DFT results

trigonal InNa2O2F (space group P-3m1) (temperature: 300) was studied in Boltzmann equation in PET-MAD (on a structure that the potential relaxed and DFT didn't), where its phonon mean free path at 50% cumulative lattice thermal conductivity at 300 K (BTE, machine-learning potential) equals 16.7 nm.
cubic SnNiCe (space group F-43m) (temperature: 300) was studied in Boltzmann equation in PET-OMat (on a structure that the potential relaxed and DFT didn't), where its phonon mean free path at 50% cumulative lattice thermal conductivity at 300 K (BTE, machine-learning potential) equals 13.6 nm.